Simulation summary

Task: estimate the optB88-vdW//r2SCAN+rVV10 result for the reaction MoCp2H2 → MoH(C5H5)2* + H* (MoCp2H2 = bis(cyclopentadienyl)dihydridomolybdenum) on hydroxylated m-ZrO2(-111) slab carrying 4.5 bridging OH per nm² (1.33 nm² supercell) (remark: not checked against measurements).
Answer: ΔE, separated reactants → adsorbed products, annealed surface -0.20 eV

Q: What does r2SCAN with HSE06 band edges give for N on O's site in HfZrO4 (space group Cmmm) (on the 4g site with 1 Hf + 2 Zr neighbours at a mean 2.10 Å, with the pure elements as reservoirs) (remark: not checked against measurements)?
A: The formation energy (EF = Eg/2) is 4.62 eV and the favored charge state for the Fermi level at the gap center is -1 e.